Simulation summary

| formula | system | theory | remark | shortest Re-Mo distance from the solute [Å] | Bader charge of the Re solute [e] | Hirshfeld magnetic moment of the Re solute [μB] | Voronoi volume of the Re solute [Å³] |
|---|---|---|---|---|---|---|---|
| interfacial Re at coincident Mo(110)/3C-SiC(111) (Si-terminated) | ground-state solute site, one solute per 0.84 nm² of interface, lattice-matched at 6:5 surface cells with a 19.5° twist, SiC strained by 2.3% and 0.2% | DFT (r2SCAN) | an idealized interface, with no sites tried inside the SiC | 2.60 | -0.80 | 0.00 | 15.7 |